Computed values

compound & space group & system & functional & V/N [A^3/atom] \\
\hline
GaAgMgBa & #160 & at p = 6 GPa & r²SCAN & 24.9 \\
Nb5TaP6 & #38 & - & LDA & 15.4 \\